HSE06 ΔSCF on r2SCAN+rVV10 geometries predicts that a surface Hf atom (bonded to 6 O, and to F of the adsorbate; 1.2 Å below the adsorbate-free surface's top heavy atom) beside reacted NF3 (split into N (on O) and 3 × F (on Hf)) on bare monoclinic HfO2(001) (coverage 0.95 per nm²) (remark: its lab check passed, but had no case like this; the surface is metastable, as it has a lower form; its calibration, in a metal, may not carry over; other products may be lower; less sure for a transition metal in a compound) has a core-level Hf 4f7/2 binding energy (from the vacuum level of the adsorbate-free surface, calibrated to one measured line) of 22.22 eV.